{"formula": "laitakarite (Bi4Se3)", "case": "biaxially strained by +1% in the (10-10) plane", "xc": "rVV10", "computed band gap Eg [eV]": 0.00}
{"formula": "Zn4Se2STe", "sg": "I-42m", "xc": "TASK", "computed min. direct gap [eV]": 2.831}